compound & system & theory & remark & standard Gibbs energy difference (products − reactants) at 25 °C [kJ/mol] \\
\hline
the aqueous conversion of [As(C3H2O4)(OH)4]⁻ (trigonal bipyramidal, singlet, ligand bound by 1 carboxyl O) to [As(C3H3O4)(OH)5]⁻ (octahedral, singlet, ligand bound by 1 carboxyl O, protonated at carboxyl O) & balanced by liquid water; ligand, in any protonation state: malonate & PBE0-D3(BJ)/SMD//B3LYP-D4 with no outer waters & not checked against measurements & 19.6 \\